{"compound": "Fe5Co2Ni3", "space_group": "P4/mmm", "system": "Zn substituting for Fe (next to 8 Co and 4 Fe), 10% Zn", "method": "PBEsol", "DOS near E_F (about ±0.4 eV) [states/eV per atom]": 0.993, "spin polarisation of the electronic states near the Fermi level [%]": -31.43, "total spin magnetic moment of the cell [μ_B]": 32.01, "largest local magnetic moment (spin contribution) [μ_B]": 2.588}
{"compound": "tetragonal WSi2", "space_group": "I4/mmm", "system": "Sn substituting for Si, under +2% of biaxial strain in the (001) plane, 5.56% Sn", "method": "PBE", "DOS near E_F (about ±0.4 eV) [states/eV per atom]": 0.148}
{"compound": "CaZn3Cu2", "space_group": "P6/mmm", "method": "revPBE", "DOS near E_F (about ±0.4 eV) [states/eV per atom]": 0.434}
{"compound": "TiWZr2Se8", "space_group": "P2/m, No. 10", "method": "rev-vdW-DF2", "DOS near E_F (about ±0.4 eV) [states/eV per atom]": 0.478}
{"compound": "SrNi2As2", "space_group": "I4/mmm", "system": "neutral As vacancy, under +1.2% of biaxial strain in the (001) plane (on the ordered crystal's own axes), 25-atom cell", "method": "PBE", "DOS near E_F (about ±0.4 eV) [states/eV per atom]": 0.581}
{"compound": "Ga2NP", "space_group": "P3m1, No. 156", "method": "PBEsol+D3(BJ)", "DOS near E_F (about ±0.4 eV) [states/eV per atom]": 0.073}
{"compound": "ZrTa5Au2", "space_group": "P-4m2", "method": "PBEsol", "remark": "doubtful", "DOS near E_F (about ±0.4 eV) [states/eV per atom]": 0.945}
{"compound": "Ni2CoB3", "space_group": "Amm2, No. 38", "system": "neutral boron monovacancy (site 3 of 4), 36 atoms per supercell", "method": "r²SCAN", "DOS near E_F (about ±0.4 eV) [states/eV per atom]": 0.423}
{"compound": "AlLi", "space_group": "I4_1/amd, No. 141", "system": "-0.75% biaxial strain in the (001) plane", "method": "AM05", "remark": "doubtful: the k-mesh, or the interpolation on it, may be too coarse", "DOS near E_F (about ±0.4 eV) [states/eV per atom]": 0.172}
{"compound": "ZrHf7CN7", "space_group": "P1, No. 1", "method": "LDA", "DOS near E_F (about ±0.4 eV) [states/eV per atom]": 0.237}
{"compound": "Ag2SrSi2", "space_group": "I4/mmm, No. 139", "system": "neutral silicon monovacancy, 25 atoms per supercell", "method": "PBEsol", "DOS near E_F (about ±0.4 eV) [states/eV per atom]": 0.353}
{"compound": "Ti3HfN4", "space_group": "R-3m, No. 166", "system": "neutral titanium monovacancy (site 2 of 2), 32 atoms per supercell", "method": "PBE", "DOS near E_F (about ±0.4 eV) [states/eV per atom]": 0.344}